Formula & Space group & Case & Theory & Remark & Result & experiment \\
\hline
ZrPt2Si3 & Pmc2_1 & - & LDA & - & DOS within ~0.4 eV of EF 0.424 states/eV per atom & - \\
HfZrN2 & C2 & - & rev-vdW-DF2 & - & DOS within ~0.4 eV of EF 0.302 states/eV per atom & - \\
Hf4S3SeTe4 & P3m1 & - & rev-vdW-DF2 & - & DOS within ~0.4 eV of EF 0.211 states/eV per atom & - \\
Ti3Cu2Ag & Pmmn & - & r²SCAN & - & DOS within ~0.4 eV of EF 0.556 states/eV per atom & - \\
Fe7Pt8Co & Cmmm & - & AM05 & - & DOS within ~0.4 eV of EF 0.828 states/eV per atom; degree of spin polarisation around EF -39.37 %; maximum site-projected spin moment 2.922 Bohr magnetons & - \\
Fe3PtNi8 & C2/m & - & WC & - & DOS within ~0.4 eV of EF 0.879 states/eV per atom; degree of spin polarisation around EF -54.85 %; maximum site-projected spin moment 2.903 Bohr magnetons & - \\
B7N4P3 & R3m & +0.75% biaxial strain in the (0001) plane & PBE & - & DOS within ~0.4 eV of EF 0.033 states/eV per atom & - \\
WRu3O8 & Pmmm & +1% biaxial strain in the (001) plane & LDA & - & DOS within ~0.4 eV of EF 0.755 states/eV per atom; elastic strain energy 4.299 meV/atom; average in-plane stress (σxx + σyy)/2 (tensile > 0) 6.490 GPa & - \\
Ti3C2Ge MAX phase & - & -3% uniaxial strain along [1-100] & PBE & - & DOS within ~0.4 eV of EF 0.313 states/eV per atom & - \\
filled skutterudite NaFe4Sb12 & - & - & r²SCAN & - & DOS within ~0.4 eV of EF 0.406 states/eV per atom; degree of spin polarisation around EF -73.55 %; maximum site-projected spin moment 1.126 Bohr magnetons & ordered moment = 0.6 μB (filled skutterudite, powder, for Fe, 2 K, neutron diffraction) \\
TiV2NbSi8 & Pmm2 & +1% biaxial strain in the (001) plane & PBEsol & - & DOS within ~0.4 eV of EF 0.547 states/eV per atom & - \\
thiospinel CoNi2S4 & - & +2.4% biaxial strain in the (001) plane & PBEsol & - & DOS within ~0.4 eV of EF 0.555 states/eV per atom; elastic strain energy 12.52 meV/atom; average in-plane stress (σxx + σyy)/2 (tensile > 0) 5.473 GPa & - \\
PtSSe & P3m1 & -2% uniaxial strain along [1-100] & optB88-vdW & - & DOS within ~0.4 eV of EF 0.203 states/eV per atom & - \\
W3MoS2Te6 & Pm & -1.2% uniaxial strain along [100] & r²SCAN+D3(BJ) & - & DOS within ~0.4 eV of EF 0.231 states/eV per atom; elastic strain energy 1.717 meV/atom; longitudinal stress in uniaxial tension (+) or compression (−) -1.877 GPa & - \\
HfZr2N3 & Cm & - & PBEsol & - & DOS within ~0.4 eV of EF 0.252 states/eV per atom & - \\
Ag6MnO4 & P6_3mc & - & PBEsol & doubtful & DOS within ~0.4 eV of EF 0.209 states/eV per atom & - \\
NiAl6 & Cmcm & - & revPBE & - & DOS within ~0.4 eV of EF 0.426 states/eV per atom & - \\
Mo3VS8 & Imm2 & +1.5% uniaxial strain along [001] & r²SCAN+rVV10 & - & DOS within ~0.4 eV of EF 0.228 states/eV per atom & - \\
fcc ruthenium & - & - & LDA & - & DOS within ~0.4 eV of EF 1.109 states/eV per atom & - \\
CoNi4Si10 & I4/m & at 5 GPa & SCAN & - & DOS within ~0.4 eV of EF 0.190 states/eV per atom & - \\
CoNiSi4 & C2/m & - & PBE & doubtful: the average over energy may be far from the value at the Fermi level itself, and can even change the other way & DOS within ~0.4 eV of EF 0.177 states/eV per atom & - \\
Mo3W5N8 & C2/m & -1.2% uniaxial strain along [001] & PBE & - & DOS within ~0.4 eV of EF 0.418 states/eV per atom; elastic strain energy 3.210 meV/atom; longitudinal stress in uniaxial tension (+) or compression (−) -7.911 GPa & - \\
NbW2ReSe8 & P3m1 & - & PBE+D3(BJ) & - & DOS within ~0.4 eV of EF 0.383 states/eV per atom; degree of spin polarisation around EF 11.63 %; maximum site-projected spin moment 0.462 Bohr magnetons & - \\
Y5Pb3 & P6_3/mcm & - & PBEsol & - & DOS within ~0.4 eV of EF 0.676 states/eV per atom & - \\